Relaxed structures from a DFT study of the ligand transfer O* + NbF5 → O-NbF4* + F*, which hands F to a top Sn atom (originally bonded to 5 O) on bare rutile SnO2(110)

They can include metastable forms and reference structures, such as a clean host or a free molecule. Learned potentials proposed many of the starting structures, and made any amorphous part.

A slab (F5NbO96Sn48), relaxed in r2SCAN+rVV10 with the first 72 atoms held:
150
Lattice="11.7086 0 0 4.0184 10.9974 0 0 0 30" pbc="T T F"
O 7.163 0.916 6
O 9.784 2.749 6
O 12.405 4.582 6
O 3.318 6.415 6
O 5.939 8.248 6
O 8.56 10.081 6
Sn 5.852 0 7.164
Sn 8.473 1.833 7.164
Sn 11.095 3.666 7.164
Sn 13.716 5.498 7.164
Sn 4.628 7.331 7.164
Sn 7.25 9.164 7.164
O 9.682 0.104 7.285
O 4.644 1.728 7.286
O 12.303 1.937 7.285
O 7.265 3.561 7.286
O 3.216 3.77 7.285
O 9.886 5.394 7.286
O 5.837 5.603 7.285
O 12.507 7.226 7.286
O 8.458 7.436 7.285
O 3.42 9.059 7.286
O 11.079 9.269 7.285
O 6.041 10.892 7.286
Sn 11.706 0 7.57
Sn 2.619 1.833 7.57
Sn 5.24 3.666 7.57
Sn 7.861 5.498 7.57
Sn 10.482 7.331 7.57
Sn 13.104 9.164 7.57
O 7.163 0.916 8.616
O 9.784 2.749 8.616
O 12.405 4.582 8.616
O 3.318 6.415 8.616
O 5.939 8.248 8.616
O 8.56 10.08 8.616
O 11.706 0 9.556
O 2.619 1.833 9.556
O 5.24 3.666 9.556
O 7.861 5.499 9.556
O 10.482 7.332 9.556
O 13.103 9.165 9.556
Sn 7.163 0.916 10.634
Sn 9.784 2.749 10.634
Sn 12.405 4.582 10.634
Sn 3.317 6.415 10.634
Sn 5.939 8.248 10.634
Sn 8.56 10.081 10.634
O 9.226 0.756 10.745
O 5.099 1.077 10.744
O 11.847 2.589 10.745
O 7.72 2.91 10.744
O 2.76 4.421 10.745
O 10.341 4.743 10.744
O 5.381 6.254 10.745
O 12.962 6.576 10.744
O 8.002 8.087 10.745
O 3.875 8.409 10.744
O 10.623 9.92 10.745
O 6.496 10.242 10.744
Sn 1.308 0.916 10.898
Sn 3.929 2.749 10.898
Sn 6.551 4.582 10.898
Sn 9.172 6.415 10.898
Sn 11.793 8.248 10.898
Sn 14.414 10.081 10.898
O 11.706 0 12.166
O 2.619 1.833 12.166
O 5.24 3.666 12.166
O 7.861 5.498 12.166
O 10.482 7.331 12.166
O 13.104 9.164 12.166
O 7.162 0.912 12.718
O 9.789 2.772 12.722
O 12.397 4.594 12.734
O 3.294 6.418 12.722
O 5.943 8.247 12.719
O 8.561 10.079 12.721
Sn 5.85 0.004 13.99
Sn 8.476 1.836 13.977
Sn 11.103 3.675 14.025
Sn 13.704 5.494 14.025
Sn 4.624 7.33 13.977
Sn 7.246 9.168 13.99
O 9.644 0.163 14.117
O 4.682 1.673 14.14
O 12.265 1.992 14.139
O 7.299 3.503 14.136
O 3.177 3.825 14.139
O 5.795 5.659 14.117
O 3.462 9.008 14.136
O 6.079 10.837 14.141
Sn 11.705 0.005 14.248
Sn 5.236 3.668 14.248
O 9.924 5.354 14.177
Sn 7.853 5.497 14.23
O 12.532 7.178 14.177
O 8.422 7.496 14.151
Sn 13.108 9.172 14.23
O 11.035 9.323 14.151
Sn 2.616 1.837 14.252
Sn 10.477 7.339 14.252
O 7.166 0.905 15.334
O 9.771 2.732 15.317
O 3.339 6.42 15.318
O 5.948 8.24 15.334
O 8.561 10.079 15.332
O 12.413 4.571 15.378
O 7.806 5.518 16.238
O 13.105 9.223 16.237
O 11.705 0.004 16.264
O 2.628 1.821 16.268
O 5.236 3.669 16.264
O 10.438 7.394 16.318
Sn 7.165 0.908 17.321
Sn 9.77 2.76 17.301
Sn 3.312 6.432 17.302
Sn 5.946 8.242 17.321
Sn 8.542 10.106 17.312
Sn 12.398 4.592 17.426
O 10.324 4.707 17.429
O 13.002 6.58 17.428
O 9.182 0.822 17.599
O 5.146 1.028 17.599
O 11.775 2.638 17.564
O 7.746 2.861 17.593
O 2.738 4.506 17.567
O 5.335 6.319 17.6
Sn 9.133 6.38 17.632
O 7.999 8.154 17.644
Sn 11.84 8.274 17.629
O 3.912 8.368 17.594
O 10.563 9.947 17.642
O 6.526 10.18 17.599
Sn 1.293 0.938 17.716
Sn 3.915 2.771 17.717
Sn 6.525 4.579 17.715
Sn 14.426 10.105 17.715
O 7.818 5.564 18.847
O 13.056 9.229 18.846
O 0.006 0.001 18.889
O 2.617 1.835 18.875
O 5.237 3.658 18.889
O 10.631 7.124 18.923
F 12.247 4.797 19.445
F 9.912 4.977 20.425
F 12.915 7.046 20.402
Nb 11.252 6.249 20.679
F 10.377 7.532 21.667
F 11.905 5.317 22.14

A slab (F5NbO96Sn48), relaxed in r2SCAN+rVV10 with the first 72 atoms held:
150
Lattice="11.7086 0 0 4.0184 10.9974 0 0 0 30" pbc="T T F"
O 7.163 0.916 6
O 9.784 2.749 6
O 12.405 4.582 6
O 3.318 6.415 6
O 5.939 8.248 6
O 8.56 10.081 6
Sn 5.852 0 7.164
Sn 8.473 1.833 7.164
Sn 11.095 3.666 7.164
Sn 13.716 5.498 7.164
Sn 4.628 7.331 7.164
Sn 7.25 9.164 7.164
O 9.682 0.104 7.285
O 4.644 1.728 7.286
O 12.303 1.937 7.285
O 7.265 3.561 7.286
O 3.216 3.77 7.285
O 9.886 5.394 7.286
O 5.837 5.603 7.285
O 12.507 7.226 7.286
O 8.458 7.436 7.285
O 3.42 9.059 7.286
O 11.079 9.269 7.285
O 6.041 10.892 7.286
Sn 11.706 0 7.57
Sn 2.619 1.833 7.57
Sn 5.24 3.666 7.57
Sn 7.861 5.498 7.57
Sn 10.482 7.331 7.57
Sn 13.104 9.164 7.57
O 7.163 0.916 8.616
O 9.784 2.749 8.616
O 12.405 4.582 8.616
O 3.318 6.415 8.616
O 5.939 8.248 8.616
O 8.56 10.08 8.616
O 11.706 0 9.556
O 2.619 1.833 9.556
O 5.24 3.666 9.556
O 7.861 5.499 9.556
O 10.482 7.332 9.556
O 13.103 9.165 9.556
Sn 7.163 0.916 10.634
Sn 9.784 2.749 10.634
Sn 12.405 4.582 10.634
Sn 3.317 6.415 10.634
Sn 5.939 8.248 10.634
Sn 8.56 10.081 10.634
O 9.226 0.756 10.745
O 5.099 1.077 10.744
O 11.847 2.589 10.745
O 7.72 2.91 10.744
O 2.76 4.421 10.745
O 10.341 4.743 10.744
O 5.381 6.254 10.745
O 12.962 6.576 10.744
O 8.002 8.087 10.745
O 3.875 8.409 10.744
O 10.623 9.92 10.745
O 6.496 10.242 10.744
Sn 1.308 0.916 10.898
Sn 3.929 2.749 10.898
Sn 6.551 4.582 10.898
Sn 9.172 6.415 10.898
Sn 11.793 8.248 10.898
Sn 14.414 10.081 10.898
O 11.706 0 12.166
O 2.619 1.833 12.166
O 5.24 3.666 12.166
O 7.861 5.498 12.166
O 10.482 7.331 12.166
O 13.104 9.164 12.166
O 7.185 0.911 12.722
O 9.819 2.736 12.741
O 12.405 4.544 12.741
O 3.315 6.392 12.722
O 5.94 8.253 12.721
O 8.554 10.082 12.721
Sn 8.486 1.841 14.011
Sn 13.704 5.489 14.011
Sn 4.628 7.318 13.978
Sn 7.255 9.156 13.995
Sn 9.883 10.993 13.978
O 4.695 1.669 14.092
O 7.303 3.508 14.119
Sn 11.099 3.659 14.082
O 9.924 5.34 14.143
O 12.544 7.173 14.119
O 8.42 7.491 14.148
O 3.458 8.991 14.093
O 9.643 0.146 14.165
Sn 2.646 1.834 14.201
O 12.285 1.963 14.208
O 3.19 3.821 14.165
O 5.798 5.653 14.152
O 11.045 9.323 14.152
O 6.081 10.836 14.174
Sn 15.714 10.972 14.201
Sn 5.254 3.658 14.255
Sn 7.868 5.491 14.256
Sn 10.487 7.323 14.256
Sn 13.106 9.148 14.255
O 7.127 0.933 15.333
O 3.314 6.454 15.334
O 5.931 8.247 15.333
O 8.563 10.087 15.333
O 9.733 2.756 15.371
O 12.416 4.633 15.371
O 2.791 1.771 16.224
O 4.016 10.814 16.225
O 5.291 3.599 16.28
O 7.844 5.505 16.273
O 10.483 7.349 16.273
O 13.149 9.093 16.279
O 11.868 2.562 17.128
Sn 1.336 0.878 17.323
Sn 7.146 0.928 17.318
Sn 3.311 6.434 17.319
Sn 5.96 8.213 17.316
Sn 8.585 10.049 17.316
Sn 9.829 2.707 17.423
Sn 12.428 4.526 17.422
O 9.179 0.749 17.473
O 2.781 4.463 17.476
O 10.394 4.665 17.527
O 5.33 6.291 17.583
O 7.97 8.134 17.625
O 10.606 9.98 17.582
O 6.534 10.187 17.569
O 5.09 0.998 17.708
Sn 3.928 2.767 17.726
O 7.766 2.821 17.66
Sn 6.563 4.552 17.73
Sn 9.204 6.369 17.715
O 13.03 6.502 17.66
Sn 11.817 8.226 17.73
O 3.952 8.391 17.708
Sn 14.397 10.089 17.723
O 11.738 0.314 18.801
O 2.319 1.905 18.799
O 5.217 3.656 18.909
O 7.853 5.504 18.881
O 10.481 7.341 18.881
O 13.12 9.185 18.908
F 10.398 2.486 19.385
F 12.429 3.918 19.386
Nb 12.361 1.862 20.184
F 1.619 0.419 20.83
F 1.59 2.875 21.403
F 11.108 1.459 21.472

A slab (F5NbO96Sn48), relaxed in r2SCAN+rVV10 with the first 72 atoms held:
150
Lattice="11.7086 0 0 4.0184 10.9974 0 0 0 30" pbc="T T F"
O 7.163 0.916 6
O 9.784 2.749 6
O 12.405 4.582 6
O 3.318 6.415 6
O 5.939 8.248 6
O 8.56 10.081 6
Sn 5.852 0 7.164
Sn 8.473 1.833 7.164
Sn 11.095 3.666 7.164
Sn 13.716 5.498 7.164
Sn 4.628 7.331 7.164
Sn 7.25 9.164 7.164
O 9.682 0.104 7.285
O 4.644 1.728 7.286
O 12.303 1.937 7.285
O 7.265 3.561 7.286
O 3.216 3.77 7.285
O 9.886 5.394 7.286
O 5.837 5.603 7.285
O 12.507 7.226 7.286
O 8.458 7.436 7.285
O 3.42 9.059 7.286
O 11.079 9.269 7.285
O 6.041 10.892 7.286
Sn 11.706 0 7.57
Sn 2.619 1.833 7.57
Sn 5.24 3.666 7.57
Sn 7.861 5.498 7.57
Sn 10.482 7.331 7.57
Sn 13.104 9.164 7.57
O 7.163 0.916 8.616
O 9.784 2.749 8.616
O 12.405 4.582 8.616
O 3.318 6.415 8.616
O 5.939 8.248 8.616
O 8.56 10.08 8.616
O 11.706 0 9.556
O 2.619 1.833 9.556
O 5.24 3.666 9.556
O 7.861 5.499 9.556
O 10.482 7.332 9.556
O 13.103 9.165 9.556
Sn 7.163 0.916 10.634
Sn 9.784 2.749 10.634
Sn 12.405 4.582 10.634
Sn 3.317 6.415 10.634
Sn 5.939 8.248 10.634
Sn 8.56 10.081 10.634
O 9.226 0.756 10.745
O 5.099 1.077 10.744
O 11.847 2.589 10.745
O 7.72 2.91 10.744
O 2.76 4.421 10.745
O 10.341 4.743 10.744
O 5.381 6.254 10.745
O 12.962 6.576 10.744
O 8.002 8.087 10.745
O 3.875 8.409 10.744
O 10.623 9.92 10.745
O 6.496 10.242 10.744
Sn 1.308 0.916 10.898
Sn 3.929 2.749 10.898
Sn 6.551 4.582 10.898
Sn 9.172 6.415 10.898
Sn 11.793 8.248 10.898
Sn 14.414 10.081 10.898
O 11.706 0 12.166
O 2.619 1.833 12.166
O 5.24 3.666 12.166
O 7.861 5.498 12.166
O 10.482 7.331 12.166
O 13.104 9.164 12.166
O 7.185 0.911 12.723
O 9.82 2.735 12.742
O 12.405 4.543 12.741
O 3.314 6.392 12.721
O 5.94 8.254 12.72
O 8.555 10.083 12.721
Sn 8.485 1.841 14.012
Sn 13.703 5.489 14.011
Sn 4.628 7.318 13.976
Sn 7.255 9.157 13.995
Sn 9.884 10.993 13.979
O 4.695 1.668 14.093
O 7.302 3.507 14.118
Sn 11.098 3.659 14.083
O 9.924 5.34 14.143
O 12.544 7.172 14.119
O 8.42 7.491 14.147
O 3.458 8.991 14.091
O 9.642 0.146 14.164
Sn 2.647 1.835 14.2
O 12.285 1.963 14.211
O 3.191 3.822 14.163
O 5.798 5.653 14.153
O 11.046 9.323 14.151
O 6.081 10.837 14.177
Sn 15.713 10.972 14.201
Sn 5.255 3.658 14.257
Sn 7.868 5.491 14.256
Sn 10.487 7.323 14.256
Sn 13.106 9.148 14.256
O 7.129 0.932 15.336
O 3.313 6.456 15.331
O 5.931 8.246 15.33
O 8.565 10.087 15.333
O 9.728 2.759 15.372
O 12.417 4.63 15.37
O 2.794 1.776 16.224
O 4.012 10.814 16.225
O 5.29 3.595 16.282
O 7.845 5.503 16.272
O 10.482 7.35 16.272
O 13.15 9.095 16.28
O 11.854 2.557 17.132
Sn 1.338 0.883 17.313
Sn 7.148 0.925 17.321
Sn 3.312 6.435 17.316
Sn 5.962 8.213 17.312
Sn 8.587 10.046 17.316
Sn 9.819 2.718 17.425
Sn 12.433 4.52 17.42
O 9.185 0.752 17.487
O 2.787 4.462 17.462
O 10.4 4.671 17.527
O 5.331 6.291 17.58
O 7.97 8.132 17.626
O 10.608 9.979 17.582
O 6.537 10.186 17.561
O 5.088 0.996 17.713
Sn 3.922 2.764 17.732
O 7.758 2.82 17.656
Sn 6.558 4.551 17.728
Sn 9.204 6.369 17.717
O 13.032 6.499 17.658
Sn 11.819 8.224 17.729
O 3.955 8.391 17.709
Sn 14.401 10.089 17.73
O 11.78 0.294 18.799
O 2.291 1.896 18.807
O 5.21 3.659 18.912
O 7.851 5.499 18.879
O 10.479 7.346 18.88
O 13.123 9.179 18.909
F 10.357 2.529 19.395
F 12.494 3.9 19.367
Nb 12.29 1.845 20.194
F 1.852 0.854 21.088
F 11.037 0.866 21.138
F 12.251 3.032 21.601

A slab (F5NbO96Sn48), relaxed in r2SCAN+rVV10 with the first 72 atoms held:
150
Lattice="11.7086 0 0 4.0184 10.9974 0 0 0 30" pbc="T T F"
O 7.163 0.916 6
O 9.784 2.749 6
O 12.405 4.582 6
O 3.318 6.415 6
O 5.939 8.248 6
O 8.56 10.081 6
Sn 5.852 0 7.164
Sn 8.473 1.833 7.164
Sn 11.095 3.666 7.164
Sn 13.716 5.498 7.164
Sn 4.628 7.331 7.164
Sn 7.25 9.164 7.164
O 9.682 0.104 7.285
O 4.644 1.728 7.286
O 12.303 1.937 7.285
O 7.265 3.561 7.286
O 3.216 3.77 7.285
O 9.886 5.394 7.286
O 5.837 5.603 7.285
O 12.507 7.226 7.286
O 8.458 7.436 7.285
O 3.42 9.059 7.286
O 11.079 9.269 7.285
O 6.041 10.892 7.286
Sn 11.706 0 7.57
Sn 2.619 1.833 7.57
Sn 5.24 3.666 7.57
Sn 7.861 5.498 7.57
Sn 10.482 7.331 7.57
Sn 13.104 9.164 7.57
O 7.163 0.916 8.616
O 9.784 2.749 8.616
O 12.405 4.582 8.616
O 3.318 6.415 8.616
O 5.939 8.248 8.616
O 8.56 10.08 8.616
O 11.706 0 9.556
O 2.619 1.833 9.556
O 5.24 3.666 9.556
O 7.861 5.499 9.556
O 10.482 7.332 9.556
O 13.103 9.165 9.556
Sn 7.163 0.916 10.634
Sn 9.784 2.749 10.634
Sn 12.405 4.582 10.634
Sn 3.317 6.415 10.634
Sn 5.939 8.248 10.634
Sn 8.56 10.081 10.634
O 9.226 0.756 10.745
O 5.099 1.077 10.744
O 11.847 2.589 10.745
O 7.72 2.91 10.744
O 2.76 4.421 10.745
O 10.341 4.743 10.744
O 5.381 6.254 10.745
O 12.962 6.576 10.744
O 8.002 8.087 10.745
O 3.875 8.409 10.744
O 10.623 9.92 10.745
O 6.496 10.242 10.744
Sn 1.308 0.916 10.898
Sn 3.929 2.749 10.898
Sn 6.551 4.582 10.898
Sn 9.172 6.415 10.898
Sn 11.793 8.248 10.898
Sn 14.414 10.081 10.898
O 11.706 0 12.166
O 2.619 1.833 12.166
O 5.24 3.666 12.166
O 7.861 5.498 12.166
O 10.482 7.331 12.166
O 13.104 9.164 12.166
O 7.19 0.903 12.736
O 9.808 2.734 12.746
O 3.287 6.419 12.726
O 5.923 8.263 12.715
O 8.575 10.086 12.723
O 12.395 4.57 12.75
Sn 5.862 0.007 14.015
Sn 8.48 1.839 14.032
Sn 13.695 5.478 14.042
Sn 4.621 7.325 13.972
Sn 7.258 9.164 13.976
O 4.691 1.674 14.132
O 7.302 3.51 14.141
Sn 11.102 3.673 14.08
O 3.181 3.82 14.147
O 5.793 5.663 14.122
O 12.537 7.17 14.125
O 8.418 7.496 14.126
O 11.033 9.317 14.137
O 6.089 10.836 14.103
Sn 0.022 0.014 14.19
O 9.66 0.137 14.219
O 12.28 1.989 14.159
O 9.912 5.34 14.152
O 3.451 9.015 14.199
Sn 13.082 9.148 14.189
Sn 2.634 1.833 14.254
Sn 5.244 3.668 14.253
Sn 7.855 5.5 14.253
Sn 10.476 7.319 14.254
O 3.329 6.437 15.319
O 5.94 8.251 15.32
O 8.533 10.088 15.34
O 7.163 0.898 15.37
O 9.782 2.723 15.363
O 12.406 4.613 15.43
O 13.039 9.082 16.218
O 4.161 10.967 16.22
O 2.663 1.769 16.271
O 5.241 3.669 16.264
O 7.809 5.567 16.265
O 10.474 7.344 16.27
Sn 3.34 6.376 17.299
Sn 5.977 8.208 17.299
Sn 14.476 9.991 17.267
Sn 8.53 10.098 17.326
Sn 7.136 0.927 17.398
O 11.803 2.587 17.444
Sn 9.783 2.772 17.389
O 9.239 0.724 17.498
O 7.757 2.851 17.473
O 2.758 4.474 17.476
Sn 12.4 4.603 17.535
O 10.343 4.702 17.474
O 3.93 8.352 17.549
O 10.579 9.95 17.542
O 5.103 1.005 17.623
O 5.345 6.312 17.644
O 13.07 6.641 17.609
O 7.981 8.162 17.614
Sn 1.299 0.968 17.7
Sn 3.919 2.758 17.723
Sn 6.567 4.558 17.708
Sn 9.188 6.396 17.721
Sn 11.761 8.25 17.702
O 6.46 10.17 17.684
O 11.368 0.003 18.82
O 13.21 9.489 18.824
O 2.591 1.822 18.895
O 5.257 3.64 18.875
O 7.859 5.501 18.875
O 10.496 7.355 18.896
F 7.615 0.791 19.446
F 12.408 4.559 19.447
F 9.732 2.262 19.451
Nb 9.583 0.246 19.8
F 10.726 0.723 21.167
F 12.73 10.36 21.167

A slab (F5NbO96Sn48), relaxed in r2SCAN+rVV10 with the first 72 atoms held:
150
Lattice="11.7086 0 0 4.0184 10.9974 0 0 0 30" pbc="T T F"
O 7.163 0.916 6
O 9.784 2.749 6
O 12.405 4.582 6
O 3.318 6.415 6
O 5.939 8.248 6
O 8.56 10.081 6
Sn 5.852 0 7.164
Sn 8.473 1.833 7.164
Sn 11.095 3.666 7.164
Sn 13.716 5.498 7.164
Sn 4.628 7.331 7.164
Sn 7.25 9.164 7.164
O 9.682 0.104 7.285
O 4.644 1.728 7.286
O 12.303 1.937 7.285
O 7.265 3.561 7.286
O 3.216 3.77 7.285
O 9.886 5.394 7.286
O 5.837 5.603 7.285
O 12.507 7.226 7.286
O 8.458 7.436 7.285
O 3.42 9.059 7.286
O 11.079 9.269 7.285
O 6.041 10.892 7.286
Sn 11.706 0 7.57
Sn 2.619 1.833 7.57
Sn 5.24 3.666 7.57
Sn 7.861 5.498 7.57
Sn 10.482 7.331 7.57
Sn 13.104 9.164 7.57
O 7.163 0.916 8.616
O 9.784 2.749 8.616
O 12.405 4.582 8.616
O 3.318 6.415 8.616
O 5.939 8.248 8.616
O 8.56 10.08 8.616
O 11.706 0 9.556
O 2.619 1.833 9.556
O 5.24 3.666 9.556
O 7.861 5.499 9.556
O 10.482 7.332 9.556
O 13.103 9.165 9.556
Sn 7.163 0.916 10.634
Sn 9.784 2.749 10.634
Sn 12.405 4.582 10.634
Sn 3.317 6.415 10.634
Sn 5.939 8.248 10.634
Sn 8.56 10.081 10.634
O 9.226 0.756 10.745
O 5.099 1.077 10.744
O 11.847 2.589 10.745
O 7.72 2.91 10.744
O 2.76 4.421 10.745
O 10.341 4.743 10.744
O 5.381 6.254 10.745
O 12.962 6.576 10.744
O 8.002 8.087 10.745
O 3.875 8.409 10.744
O 10.623 9.92 10.745
O 6.496 10.242 10.744
Sn 1.308 0.916 10.898
Sn 3.929 2.749 10.898
Sn 6.551 4.582 10.898
Sn 9.172 6.415 10.898
Sn 11.793 8.248 10.898
Sn 14.414 10.081 10.898
O 11.706 0 12.166
O 2.619 1.833 12.166
O 5.24 3.666 12.166
O 7.861 5.498 12.166
O 10.482 7.331 12.166
O 13.104 9.164 12.166
O 7.182 0.916 12.723
O 9.817 2.729 12.737
O 12.433 4.56 12.748
O 3.311 6.398 12.75
O 5.912 8.249 12.727
O 8.546 10.091 12.716
Sn 8.487 1.838 14.018
Sn 11.103 3.668 14.037
Sn 4.61 7.31 14.042
Sn 7.244 9.154 13.975
Sn 9.879 10.994 13.976
O 9.639 0.149 14.15
O 4.693 1.67 14.095
O 7.316 3.506 14.12
O 9.925 5.34 14.134
Sn 2.015 5.503 14.082
O 12.534 7.169 14.14
O 8.415 7.492 14.131
O 3.451 9.002 14.117
O 11.038 9.324 14.134
Sn 2.646 1.842 14.19
O 12.284 1.965 14.229
Sn 5.261 3.663 14.248
O 3.196 3.818 14.17
O 5.806 5.652 14.155
Sn 13.098 9.146 14.248
O 6.074 10.845 14.192
Sn 15.707 10.976 14.189
Sn 7.869 5.496 14.255
Sn 10.479 7.327 14.254
O 7.129 0.93 15.335
O 5.946 8.278 15.324
O 8.556 10.088 15.324
O 9.778 2.738 15.375
O 12.396 4.566 15.365
O 3.316 6.457 15.425
O 2.781 1.778 16.222
O 15.679 10.886 16.223
O 5.317 3.587 16.263
O 7.883 5.482 16.269
O 10.44 7.372 16.267
O 13.097 9.144 16.262
Sn 1.365 0.834 17.268
Sn 7.131 0.932 17.321
Sn 5.96 8.211 17.305
Sn 8.595 10.043 17.306
O 11.876 2.539 17.437
Sn 9.777 2.728 17.411
O 2.744 4.422 17.377
Sn 12.427 4.578 17.397
O 9.174 0.759 17.486
O 10.397 4.655 17.544
O 5.388 6.303 17.462
Sn 3.318 6.43 17.53
O 12.966 6.518 17.496
O 7.965 8.146 17.63
O 3.982 8.466 17.624
O 10.602 9.989 17.598
O 6.541 10.198 17.589
O 5.066 1.006 17.692
Sn 3.942 2.812 17.672
O 7.74 2.827 17.651
Sn 6.555 4.588 17.728
Sn 9.197 6.377 17.715
Sn 11.805 8.213 17.721
Sn 14.366 10.064 17.678
O 11.729 0.335 18.83
O 2.309 1.921 18.82
O 5.214 3.662 18.889
O 7.874 5.486 18.885
O 10.467 7.346 18.881
O 13.108 9.182 18.89
F 10.268 2.448 19.428
F 12.525 4.013 19.421
F 3.331 6.347 19.442
Nb 12.281 1.987 19.816
F 1.408 0.813 20.977
F 11.732 2.753 21.401

A slab (F5NbO96Sn48), relaxed in r2SCAN+rVV10 with the first 72 atoms held:
150
Lattice="11.7086 0 0 4.0184 10.9974 0 0 0 30" pbc="T T F"
O 7.163 0.916 6
O 9.784 2.749 6
O 12.405 4.582 6
O 3.318 6.415 6
O 5.939 8.248 6
O 8.56 10.081 6
Sn 5.852 0 7.164
Sn 8.473 1.833 7.164
Sn 11.095 3.666 7.164
Sn 13.716 5.498 7.164
Sn 4.628 7.331 7.164
Sn 7.25 9.164 7.164
O 9.682 0.104 7.285
O 4.644 1.728 7.286
O 12.303 1.937 7.285
O 7.265 3.561 7.286
O 3.216 3.77 7.285
O 9.886 5.394 7.286
O 5.837 5.603 7.285
O 12.507 7.226 7.286
O 8.458 7.436 7.285
O 3.42 9.059 7.286
O 11.079 9.269 7.285
O 6.041 10.892 7.286
Sn 11.706 0 7.57
Sn 2.619 1.833 7.57
Sn 5.24 3.666 7.57
Sn 7.861 5.498 7.57
Sn 10.482 7.331 7.57
Sn 13.104 9.164 7.57
O 7.163 0.916 8.616
O 9.784 2.749 8.616
O 12.405 4.582 8.616
O 3.318 6.415 8.616
O 5.939 8.248 8.616
O 8.56 10.08 8.616
O 11.706 0 9.556
O 2.619 1.833 9.556
O 5.24 3.666 9.556
O 7.861 5.499 9.556
O 10.482 7.332 9.556
O 13.103 9.165 9.556
Sn 7.163 0.916 10.634
Sn 9.784 2.749 10.634
Sn 12.405 4.582 10.634
Sn 3.317 6.415 10.634
Sn 5.939 8.248 10.634
Sn 8.56 10.081 10.634
O 9.226 0.756 10.745
O 5.099 1.077 10.744
O 11.847 2.589 10.745
O 7.72 2.91 10.744
O 2.76 4.421 10.745
O 10.341 4.743 10.744
O 5.381 6.254 10.745
O 12.962 6.576 10.744
O 8.002 8.087 10.745
O 3.875 8.409 10.744
O 10.623 9.92 10.745
O 6.496 10.242 10.744
Sn 1.308 0.916 10.898
Sn 3.929 2.749 10.898
Sn 6.551 4.582 10.898
Sn 9.172 6.415 10.898
Sn 11.793 8.248 10.898
Sn 14.414 10.081 10.898
O 11.706 0 12.166
O 2.619 1.833 12.166
O 5.24 3.666 12.166
O 7.861 5.498 12.166
O 10.482 7.331 12.166
O 13.104 9.164 12.166
O 7.172 0.93 12.723
O 9.78 2.781 12.736
O 12.398 4.611 12.746
O 5.932 8.219 12.725
O 8.568 10.062 12.715
O 3.303 6.41 12.75
Sn 5.854 0.008 13.976
Sn 8.483 1.84 14.015
Sn 11.102 3.671 14.032
Sn 4.601 7.32 14.043
Sn 7.24 9.16 13.972
O 9.647 0.168 14.132
O 4.685 1.67 14.126
O 12.267 1.991 14.141
O 7.294 3.502 14.138
Sn 2.016 5.503 14.08
O 5.794 5.652 14.125
O 3.454 9.011 14.148
O 11.042 9.334 14.101
O 6.081 10.832 14.122
O 3.173 3.814 14.152
O 9.908 5.363 14.22
Sn 7.838 5.484 14.189
O 12.548 7.188 14.159
Sn 10.503 7.35 14.189
O 8.426 7.481 14.199
Sn 0 0.003 14.253
Sn 2.618 1.827 14.254
Sn 5.225 3.665 14.254
Sn 13.108 9.179 14.254
O 7.16 0.889 15.34
O 5.963 8.252 15.319
O 8.563 10.081 15.32
O 9.767 2.755 15.369
O 12.38 4.59 15.364
O 3.347 6.406 15.43
O 7.761 5.467 16.219
O 10.504 7.48 16.218
O 0 0.002 16.264
O 2.664 1.762 16.265
O 5.247 3.654 16.27
O 13.058 9.228 16.271
Sn 7.168 0.884 17.327
Sn 9.109 6.505 17.266
Sn 5.91 8.283 17.299
Sn 8.535 10.131 17.3
Sn 9.784 2.721 17.398
Sn 12.424 4.575 17.39
O 12.945 6.535 17.445
O 11.805 2.644 17.475
O 7.732 2.859 17.542
O 2.721 4.438 17.476
O 10.315 4.766 17.495
Sn 3.336 6.404 17.535
O 7.968 8.158 17.548
O 3.923 8.39 17.474
O 9.16 0.785 17.623
O 5.161 1.032 17.614
O 5.48 6.334 17.608
O 6.538 10.189 17.644
Sn 1.291 0.94 17.709
Sn 3.916 2.771 17.722
Sn 6.54 4.551 17.7
Sn 11.838 8.222 17.701
O 10.544 9.912 17.688
Sn 14.418 10.068 17.723
O 8.203 5.49 18.827
O 10.369 7.014 18.817
O 11.688 0.024 18.875
O 2.62 1.83 18.876
O 5.266 3.671 18.895
O 13.084 9.143 18.895
F 9.822 3.217 19.444
F 3.302 6.426 19.447
F 11.924 4.71 19.455
Nb 9.98 5.255 19.802
F 8.858 4.723 21.169
F 10.805 6.18 21.167
